Relaxed structures from a DFT study of interstitial Cu at the P core of the 30° Shockley partial in GaP (F-43m)

They can include metastable forms and reference structures, such as a clean host or a free molecule. Learned potentials proposed many of the starting structures, and made any amorphous part.

The defect in the dipole's cell (CuGa288P288, charge -1), relaxed in r2SCAN:
577
Lattice="20.6184 -18.908 0.9328 19.5518 18.908 -0.8187 0 0 15.4207" pbc="T T T"
P 12.018 9.046 -0.34
Ga 27.626 9.855 -0.278
P 16.534 5.894 -0.173
Ga 25.444 6.683 -0.196
P 18.743 9.034 -0.154
P 25.417 9.04 -0.2
Ga 14.262 9.825 -0.221
P 14.285 12.191 -0.195
P 21.074 2.744 -0.065
Ga 16.593 3.535 -0.108
Ga 23.289 3.534 -0.09
P 23.227 5.892 -0.143
Ga 18.766 6.675 -0.141
Ga 20.971 9.819 -0.149
P 20.975 12.178 -0.115
Ga 16.528 12.97 -0.122
Ga 23.2 12.967 -0.146
P 23.232 15.325 -0.071
Ga 14.546 0.384 0.029
Ga 21.182 0.385 0.045
P 16.588 15.33 -0.038
Ga 18.831 16.13 -0.011
P 12.363 -0.425 0.054
Ga 12.439 -2.784 0.249
Ga 25.827 -2.746 0.23
P 28.167 -6.669 0.389
Ga 10.288 -5.932 0.42
P 10.251 -3.595 0.413
P 30.424 -3.449 0.39
Ga 30.407 -5.835 0.482
P 8.069 -6.712 0.569
Ga 5.901 -2.791 0.685
Ga 32.692 -2.701 0.829
P 5.989 -0.42 0.807
Ga 3.818 0.401 0.901
P 39.622 -0.41 1.076
Ga 37.426 0.395 1.128
P 32.863 -0.356 1.231
P 4.056 2.761 1.152
Ga 6.321 3.526 1.205
P 6.381 5.897 1.322
Ga 33.163 3.604 1.442
P 33.202 5.952 1.475
Ga 8.627 6.669 1.477
P 10.98 2.707 1.636
P 30.952 2.888 1.609
Ga 28.761 6.741 1.609
P 28.743 9.086 1.628
Ga 10.895 9.862 1.559
P 9.088 -0.605 1.729
P 13.159 5.882 1.665
P 26.562 5.907 1.723
Ga 15.401 6.673 1.741
P 15.386 9.038 1.72
Ga 24.302 9.816 1.737
P 17.724 2.745 1.84
P 24.408 2.749 1.84
Ga 13.239 3.512 1.76
Ga 19.948 3.529 1.85
Ga 26.616 3.545 1.776
P 19.886 5.887 1.794
Ga 22.11 6.672 1.785
P 22.081 9.03 1.775
Ga 17.624 9.82 1.771
P 17.639 12.183 1.806
P 24.294 12.17 1.77
Ga 19.872 12.971 1.823
P 28.885 -0.391 1.882
Ga 24.536 0.39 1.937
P 19.924 15.333 1.905
Ga 22.157 16.132 1.883
P 15.625 -0.4 2.002
P 22.326 -0.404 1.971
Ga 11.268 0.233 1.995
Ga 17.841 0.387 1.975
P 18.007 -16.144 2.125
Ga 20.232 -15.347 2.096
P 20.235 -3.545 2.103
Ga 15.758 -2.759 2.117
Ga 22.458 -2.761 2.108
P 20.297 -12.985 2.168
Ga 15.864 -12.181 2.221
Ga 22.528 -12.199 2.181
P 15.869 -9.826 2.24
P 22.551 -9.837 2.205
Ga 18.089 -9.044 2.201
P 18.068 -6.687 2.181
P 24.779 -6.693 2.221
Ga 13.601 -5.906 2.246
Ga 20.291 -5.904 2.17
P 13.549 -3.548 2.191
P 26.973 -3.536 2.199
Ga 29.204 -2.709 2.24
Ga 30.937 0.63 2.241
Ga 24.787 -9.057 2.25
Ga 27.014 -5.898 2.291
P 29.278 -9.858 2.393
Ga 11.41 -9.039 2.351
P 11.384 -6.683 2.359
P 31.532 -6.665 2.445
Ga 9.164 -2.822 2.395
Ga 6.956 -5.952 2.519
P 6.962 -3.61 2.591
Cu 9.178 1.449 2.619
Ga 33.785 -5.91 2.655
P 33.836 -3.548 2.738
Ga 36.102 -2.778 2.831
Ga 7.071 0.281 2.787
P 2.756 -0.404 2.85
Ga 0.551 0.398 2.913
P 36.328 -0.42 3.036
Ga 34.138 0.361 3.13
P 7.41 2.755 3.18
P 34.247 2.751 3.326
Ga 32.095 6.733 3.415
Ga 29.886 3.701 3.547
P 9.772 5.913 3.468
P 29.858 6.024 3.537
P 12.021 9.057 3.517
Ga 9.86 3.583 3.563
Ga 12.035 6.683 3.569
Ga 14.265 9.834 3.636
Ga 27.634 9.839 3.578
P 14.365 2.73 3.723
P 27.728 2.76 3.696
P 16.531 5.888 3.685
P 23.231 5.891 3.71
Ga 18.764 6.671 3.715
Ga 25.448 6.685 3.657
P 18.741 9.032 3.701
P 25.418 9.041 3.655
Ga 20.97 9.817 3.707
P 14.281 12.2 3.663
P 20.976 12.178 3.742
Ga 16.525 12.974 3.736
Ga 23.202 12.965 3.716
Ga 27.802 0.376 3.825
P 21.077 2.743 3.785
Ga 16.598 3.528 3.753
Ga 23.291 3.532 3.761
P 16.577 15.334 3.826
P 23.236 15.326 3.795
Ga 18.819 16.132 3.846
P 18.998 -0.402 3.896
P 25.608 -0.404 3.902
Ga 14.497 0.372 3.932
Ga 21.205 0.386 3.884
P 21.337 -16.141 4.016
Ga 23.58 -15.348 4.026
P 16.896 -3.548 4.04
Ga 19.109 -2.76 4.017
P 12.277 -0.437 4.039
Ga 16.902 -15.35 4.068
P 16.963 -12.986 4.132
P 23.643 -12.985 4.111
Ga 19.185 -12.198 4.102
P 19.202 -9.835 4.125
Ga 21.429 -9.051 4.128
P 21.414 -6.691 4.106
Ga 16.949 -5.905 4.106
Ga 23.644 -5.911 4.133
P 23.59 -3.552 4.058
Ga 12.447 -2.788 4.138
Ga 25.818 -2.755 4.092
Ga 25.886 -12.208 4.177
P 12.54 -9.83 4.247
P 25.916 -9.838 4.194
Ga 14.756 -9.046 4.174
P 14.734 -6.693 4.157
P 28.17 -6.667 4.245
P 30.438 -3.445 4.24
Ga 28.157 -9.045 4.297
Ga 10.27 -5.911 4.313
Ga 30.411 -5.833 4.335
P 10.235 -3.54 4.349
P 8.064 -6.72 4.43
Ga 5.913 -2.811 4.566
Ga 32.727 -2.733 4.671
Ga 31.002 0.627 4.722
P 6.082 -0.441 4.764
Ga 3.879 0.396 4.797
P 39.586 -0.406 4.933
Ga 37.383 0.397 5.002
P 4.077 2.762 5.024
P 33.049 -0.412 5.075
Ga 6.336 3.541 5.145
P 6.388 5.907 5.189
Ga 33.183 3.609 5.272
P 33.208 5.956 5.321
P 30.986 2.872 5.424
Ga 8.633 6.679 5.38
Ga 10.895 9.866 5.42
P 10.971 2.684 5.541
P 13.157 5.879 5.526
Ga 28.756 6.739 5.49
P 28.744 9.08 5.495
Ga 13.219 3.509 5.62
Ga 26.607 3.546 5.612
P 19.89 5.889 5.648
P 26.557 5.906 5.579
Ga 15.4 6.671 5.598
Ga 22.113 6.672 5.638
P 15.385 9.035 5.574
P 22.081 9.029 5.631
Ga 17.623 9.817 5.627
Ga 24.303 9.81 5.595
P 24.291 12.164 5.632
P 29.061 -0.341 5.729
P 17.739 2.746 5.695
P 24.401 2.747 5.695
Ga 19.959 3.531 5.704
P 17.638 12.178 5.659
Ga 19.87 12.968 5.678
Ga 22.143 16.132 5.741
P 15.696 -0.412 5.827
P 22.306 -0.407 5.835
Ga 17.891 0.389 5.81
Ga 24.506 0.388 5.813
P 19.916 15.329 5.756
P 17.997 -16.142 5.982
Ga 20.225 -15.346 5.952
P 20.293 -12.984 6.023
Ga 22.526 -12.196 6.038
P 18.069 -6.688 6.036
Ga 20.29 -5.905 6.025
P 13.59 -3.58 6.037
P 20.233 -3.547 5.958
Ga 15.788 -2.77 5.966
Ga 22.454 -2.764 5.964
Ga 11.172 0.342 6.018
Ga 15.869 -12.18 6.071
P 15.871 -9.826 6.093
P 22.551 -9.833 6.061
Ga 24.788 -9.051 6.11
Ga 18.09 -9.045 6.056
P 24.786 -6.685 6.078
Ga 13.623 -5.935 6.095
Ga 27.023 -5.885 6.146
P 26.994 -3.518 6.051
Ga 29.232 -2.677 6.088
Ga 11.424 -9.086 6.189
P 11.416 -6.745 6.183
P 29.278 -9.853 6.255
P 31.529 -6.663 6.303
Ga 6.957 -5.972 6.386
Ga 9.165 -2.895 6.378
Ga 33.781 -5.907 6.52
P 6.952 -3.629 6.476
P 33.822 -3.544 6.615
Ga 36.083 -2.765 6.695
P 2.729 -0.404 6.691
Ga 0.537 0.402 6.747
Ga 7.079 0.391 6.761
P 36.257 -0.401 6.921
Ga 34.05 0.423 7.046
P 9.165 -0.607 7.077
P 7.472 2.725 7.059
P 34.231 2.788 7.191
P 9.769 5.847 7.329
Ga 32.094 6.713 7.271
Ga 9.768 3.459 7.384
Ga 29.891 3.592 7.382
P 29.874 5.948 7.384
Ga 12.012 6.667 7.426
P 12.015 9.046 7.372
Ga 27.626 9.833 7.437
P 27.708 2.773 7.543
P 16.539 5.896 7.54
Ga 25.444 6.675 7.515
P 25.415 9.031 7.512
Ga 14.26 9.824 7.491
P 14.282 12.189 7.515
Ga 27.876 0.421 7.62
P 14.39 2.739 7.569
P 21.079 2.743 7.644
Ga 16.611 3.539 7.606
Ga 23.292 3.533 7.619
P 23.227 5.89 7.567
Ga 18.77 6.676 7.57
P 18.743 9.035 7.557
Ga 20.971 9.818 7.563
P 20.971 12.177 7.599
Ga 16.525 12.969 7.588
Ga 23.194 12.963 7.574
P 25.663 -0.393 7.73
Ga 21.198 0.385 7.75
P 16.58 15.329 7.671
P 23.214 15.321 7.651
Ga 18.819 16.131 7.699
P 12.478 -0.448 7.822
P 18.994 -0.403 7.762
Ga 14.634 0.387 7.75
P 21.331 -16.139 7.869
Ga 16.899 -15.344 7.928
Ga 23.573 -15.346 7.888
P 16.903 -3.552 7.901
P 23.596 -3.545 7.912
Ga 19.113 -2.761 7.875
Ga 25.825 -2.746 7.94
P 16.96 -12.98 7.989
P 23.641 -12.983 7.966
Ga 19.183 -12.195 7.959
Ga 25.886 -12.21 8.046
P 19.201 -9.833 7.981
Ga 14.755 -9.058 8.032
Ga 21.429 -9.048 7.984
P 14.738 -6.704 8.018
P 21.416 -6.688 7.961
Ga 16.951 -5.91 7.964
Ga 23.647 -5.906 7.988
Ga 12.497 -2.818 7.973
P 12.539 -9.848 8.107
P 25.915 -9.839 8.053
P 28.166 -6.666 8.103
Ga 10.324 -6.065 8.149
P 30.423 -3.447 8.1
Ga 28.156 -9.043 8.158
Ga 30.406 -5.833 8.194
P 10.351 -3.753 8.162
P 8.074 -6.737 8.288
Ga 5.872 -2.786 8.424
Ga 32.691 -2.7 8.539
P 5.92 -0.416 8.613
Ga 3.766 0.412 8.666
P 39.601 -0.408 8.774
Ga 37.411 0.398 8.83
P 32.864 -0.354 8.939
P 4.059 2.767 8.884
Ga 6.339 3.517 8.983
P 6.388 5.889 9.05
Ga 33.162 3.603 9.153
P 33.2 5.951 9.189
Ga 8.639 6.66 9.223
P 30.95 2.887 9.32
Ga 28.76 6.728 9.32
P 28.748 9.07 9.341
Ga 10.892 9.861 9.274
P 9.227 -0.615 9.362
P 10.996 2.687 9.354
P 13.166 5.89 9.374
P 26.561 5.901 9.435
P 15.387 9.04 9.43
Ga 24.306 9.818 9.449
Ga 13.221 3.525 9.455
Ga 26.616 3.54 9.488
P 19.892 5.892 9.504
Ga 15.404 6.677 9.452
Ga 22.114 6.675 9.495
P 22.085 9.033 9.486
Ga 17.623 9.821 9.483
P 17.634 12.181 9.517
P 24.302 12.173 9.481
Ga 19.865 12.969 9.536
P 28.884 -0.391 9.594
Ga 24.537 0.389 9.649
P 17.74 2.748 9.553
P 24.407 2.747 9.552
Ga 19.958 3.534 9.561
P 19.905 15.328 9.616
Ga 22.13 16.131 9.6
P 15.702 -0.406 9.706
P 22.327 -0.404 9.685
Ga 11.327 0.352 9.693
Ga 17.894 0.391 9.683
P 18 -16.141 9.835
Ga 20.225 -15.343 9.808
P 20.237 -3.545 9.816
Ga 15.795 -2.766 9.826
Ga 22.459 -2.761 9.82
P 20.292 -12.981 9.879
Ga 15.863 -12.183 9.932
Ga 22.524 -12.196 9.895
P 22.548 -9.834 9.917
Ga 18.088 -9.045 9.913
P 18.07 -6.688 9.895
P 24.777 -6.691 9.934
Ga 20.291 -5.904 9.882
P 13.599 -3.577 9.903
P 26.971 -3.534 9.91
P 15.869 -9.829 9.954
Ga 24.784 -9.055 9.968
Ga 13.626 -5.934 9.954
Ga 27.012 -5.895 10.004
Ga 9.216 -2.906 10.036
Ga 29.203 -2.708 9.951
Ga 30.936 0.63 9.953
P 29.278 -9.864 10.107
Ga 11.433 -9.104 10.062
P 11.432 -6.771 10.07
P 31.531 -6.666 10.156
Ga 6.968 -5.946 10.234
P 6.982 -3.598 10.298
Ga 33.783 -5.911 10.366
P 33.833 -3.549 10.449
Ga 36.097 -2.778 10.542
Ga 7.234 0.327 10.491
P 2.673 -0.408 10.565
Ga 0.494 0.404 10.622
P 36.324 -0.419 10.745
Ga 34.136 0.362 10.841
P 7.516 2.68 10.889
P 34.243 2.753 11.039
Ga 32.098 6.726 11.138
Ga 9.792 3.436 11.215
P 9.777 5.833 11.172
P 12.016 9.045 11.225
Ga 29.886 3.699 11.26
P 29.859 6.022 11.251
Ga 12.013 6.665 11.275
Ga 14.258 9.829 11.346
Ga 27.635 9.837 11.286
P 14.373 2.743 11.416
P 27.728 2.759 11.409
P 16.537 5.895 11.394
P 23.232 5.892 11.421
Ga 18.768 6.676 11.424
Ga 25.449 6.684 11.368
P 18.744 9.035 11.411
P 25.42 9.039 11.365
Ga 20.972 9.82 11.417
P 14.277 12.196 11.373
Ga 16.52 12.971 11.448
Ga 23.202 12.971 11.423
Ga 27.801 0.376 11.538
P 21.079 2.745 11.499
Ga 16.599 3.535 11.458
Ga 23.291 3.533 11.474
P 20.978 12.179 11.45
P 16.57 15.332 11.537
P 23.24 15.329 11.492
P 19.006 -0.401 11.622
P 25.606 -0.403 11.616
Ga 14.552 0.386 11.597
Ga 21.211 0.387 11.603
Ga 18.81 16.131 11.559
P 21.323 -16.138 11.727
Ga 23.568 -15.344 11.747
Ga 19.114 -2.759 11.734
P 12.367 -0.424 11.663
Ga 16.897 -15.348 11.779
P 16.959 -12.984 11.845
P 23.638 -12.981 11.823
Ga 19.181 -12.195 11.814
P 19.198 -9.833 11.839
Ga 21.426 -9.049 11.84
P 21.411 -6.689 11.819
Ga 16.953 -5.905 11.823
Ga 23.642 -5.908 11.846
P 16.903 -3.548 11.763
P 23.588 -3.549 11.772
Ga 12.46 -2.786 11.81
Ga 25.816 -2.753 11.805
Ga 25.887 -12.216 11.9
P 25.916 -9.842 11.907
Ga 14.758 -9.049 11.892
P 14.74 -6.696 11.88
P 12.545 -9.841 11.981
Ga 28.157 -9.047 12.008
P 28.169 -6.668 11.955
Ga 10.304 -5.966 11.983
Ga 30.41 -5.834 12.047
P 10.287 -3.63 11.977
P 30.437 -3.445 11.951
P 8.079 -6.725 12.135
Ga 5.907 -2.762 12.262
Ga 32.727 -2.733 12.383
P 6.017 -0.403 12.403
Ga 31.004 0.626 12.434
Ga 3.838 0.394 12.469
P 39.564 -0.408 12.652
Ga 37.368 0.396 12.718
P 4.074 2.756 12.725
P 33.052 -0.413 12.788
Ga 6.359 3.485 12.809
P 6.396 5.87 12.892
Ga 33.183 3.61 12.989
P 33.208 5.957 13.045
P 30.986 2.872 13.138
Ga 8.641 6.656 13.059
Ga 10.893 9.859 13.126
P 9.077 -0.563 13.205
P 10.982 2.688 13.208
P 13.164 5.888 13.228
Ga 28.756 6.745 13.202
P 28.744 9.087 13.207
Ga 13.203 3.52 13.305
Ga 26.608 3.548 13.324
P 26.558 5.909 13.29
Ga 15.401 6.676 13.305
Ga 22.113 6.674 13.348
P 15.388 9.039 13.283
P 22.084 9.032 13.34
Ga 17.624 9.819 13.336
Ga 24.305 9.819 13.303
P 24.3 12.173 13.333
P 29.062 -0.341 13.44
P 17.732 2.748 13.406
P 24.401 2.749 13.408
Ga 19.953 3.532 13.416
P 19.89 5.89 13.359
P 17.639 12.18 13.369
Ga 19.871 12.969 13.386
Ga 22.149 16.132 13.44
P 15.672 -0.402 13.542
Ga 11.154 0.329 13.548
Ga 17.874 0.39 13.529
Ga 24.504 0.39 13.529
P 19.92 15.329 13.464
P 22.303 -0.406 13.555
P 17.99 -16.143 13.693
Ga 20.216 -15.344 13.663
P 20.289 -12.982 13.734
Ga 22.522 -12.193 13.748
Ga 20.288 -5.904 13.74
P 13.57 -3.559 13.746
P 20.231 -3.545 13.677
Ga 15.772 -2.761 13.678
Ga 22.452 -2.762 13.68
Ga 15.868 -12.178 13.788
P 15.869 -9.823 13.813
P 22.55 -9.83 13.771
Ga 18.089 -9.042 13.771
Ga 24.787 -9.049 13.818
P 18.066 -6.685 13.755
P 24.785 -6.683 13.787
Ga 13.613 -5.914 13.806
P 26.994 -3.518 13.762
Ga 29.232 -2.677 13.799
Ga 11.42 -9.063 13.914
P 11.406 -6.719 13.91
Ga 27.023 -5.884 13.855
Ga 9.171 -2.766 13.904
P 29.279 -9.868 13.958
P 31.529 -6.667 14.013
Ga 6.964 -5.941 14.08
P 6.978 -3.601 14.147
Ga 33.78 -5.909 14.23
P 33.822 -3.546 14.327
Ga 36.084 -2.767 14.409
P 2.72 -0.406 14.384
Ga 7.289 0.331 14.375
Ga 0.534 0.401 14.457
P 36.259 -0.403 14.642
Ga 34.052 0.421 14.762
P 7.5 2.697 14.756
P 34.233 2.785 14.905
Ga 9.769 3.464 15.045
P 9.775 5.851 15.022
Ga 32.09 6.73 14.99
Ga 29.892 3.597 15.094
P 29.874 5.954 15.096
Ga 12.015 6.667 15.127
Ga 27.878 0.422 15.331
P 14.365 2.74 15.268
P 27.709 2.775 15.254
P 25.665 -0.392 15.441
P 18.971 -0.4 15.482
P 21.329 -16.14 15.573
Ga 16.9 -15.345 15.641
Ga 23.57 -15.347 15.58
P 16.884 -3.543 15.618
P 23.598 -3.545 15.623
Ga 19.099 -2.758 15.59
P 16.962 -12.982 15.702
P 23.641 -12.984 15.67
Ga 19.184 -12.195 15.671
Ga 25.888 -12.214 15.733
P 19.203 -9.833 15.694
Ga 14.748 -9.043 15.747
Ga 21.43 -9.049 15.695
P 14.723 -6.686 15.735
P 21.417 -6.688 15.673
Ga 16.94 -5.901 15.679
Ga 23.648 -5.905 15.698
P 12.529 -9.823 15.833
P 25.916 -9.842 15.754
Ga 28.157 -9.048 15.857
